Computed values

DFT (PBEsol) predicts that Cs₂SnCl₂I₂ (I4/mmm, no. 139) has a mean atomic volume of 41.2 A^3/atom.

PET-OMat-S (machine-learned potential) predicts that Pt₃Cu₂In (Cmmm, no. 65) has a mean atomic volume of 15.1 A^3/atom.

r2SCAN+D3(BJ) gives NbMo₂Se₆ (Cm, no. 8) a mean atomic volume of 20.8 A^3/atom.

HSE06+D3 gives ordered As₂Te₁.₅S₁.₅ (Cm, no. 8) a mean atomic volume of 25.4 A^3/atom.

MEAM (force field) predicts that FeMn₂CoNi₈ (P3̄1m, no. 162) has a mean atomic volume of 11.3 A^3/atom.

SOGGA predicts that PtIrGeSi₃ (Cm, no. 8) has a mean atomic volume of 15.9 A^3/atom.

DFT (r2SCAN) predicts that Cd₂AlGaBi₂Te₂ (Pm, no. 6) has a mean atomic volume of 33.6 A^3/atom.

DFT (r2SCAN) predicts that BeS (P4₂/mnm, no. 136) has a mean atomic volume of 15.1 A^3/atom.

r2SCAN+D3(BJ) gives Cu2VSe4 (P-42m) a mean atomic volume of 22.9 A^3/atom.

PET-OMAD-S (machine-learned potential) gives Ag₂ZnGeSe₃Te (Amm2, no. 38) a mean atomic volume of 25.6 A^3/atom.

DFT (PBEsol) gives Rb₂MgI₄ (I4/mmm, no. 139) a mean atomic volume of 42.5 A^3/atom.

MACE-MPA-0 (machine-learned potential) predicts that NiCu₄Al₂ (R3m, no. 160) has a mean atomic volume of 12.6 A^3/atom.

EAM (force field) gives FeCo₂Al₃ (P4/mmm, no. 123) a mean atomic volume of 13.1 A^3/atom.

DFT (PBEsol) gives FeBiO₄ (Cmmm, no. 65) (remark: doubtful) a mean atomic volume of 11.8 A^3/atom.

DFT (PBEsol) predicts that CrCo₈ (I4/mmm, no. 139) (remark: doubtful) has a mean atomic volume of 10.3 A^3/atom.

SevenNet-l3i5 (machine-learned potential) gives Gd₂TaNbO₈ (P2, no. 3) a mean atomic volume of 13.0 A^3/atom.